crystal  space group  system  theory  remark  principal ¹⁷O hyperfine value (smallest in size) [MHz]  principal ¹⁷O hyperfine value (middle in size) [MHz]  principal ¹⁷O hyperfine value (largest in size) [MHz]  core-polarization part of the isotropic ¹⁷O hyperfine coupling [MHz]
α-aluminum oxide  R-3c, rhombohedral  aluminum-site gold (Au_{Al}), charge 0, spin 1, about C3 symmetry, nucleus: O with 4 Al at 1.85 to 1.97 Å, 4.75 Å from the atom with the most spin, mean of 3 alike  HSE06 hybrid DFT  -  -0.85  -0.87  -3.41  0.61
monoclinic hafnia  -  vacancy–scandium defect pair (V_{O}–Sc_{Hf}), charge +2, spin 1/2, on the O site with 3 Hf at a mean 2.08 Å, about C1 symmetry, nucleus: O with 1 Sc at 2.17 Å and 2 Hf at 2.19 to 2.31 Å, with the most spin  HSE06 hybrid DFT  -  70.7  72.3  -279  100
monoclinic ZrO2  P21/c  Al on Zr's site next to Ta on Zr's site, charge +1, spin 1/2, about C1 symmetry, nucleus: O with 3 Zr at 2.04 to 2.19 Å, 2.78 Å from the atom with the most spin  HSE06 hybrid DFT  a lower, rearranged state exists  -1.12  -1.45  -21.6  5.59
rutile germania  P42/mnm, tetragonal  germanium-site ruthenium (Ru_{Ge}), charge 0, spin 1, about D2h symmetry, nucleus: O with 3 Ge at 1.87 to 1.92 Å, 3.46 Å from the atom with the most spin, mean of 4 alike  HSE06 hybrid DFT  -  -0.82  -1.19  -2.00  0.09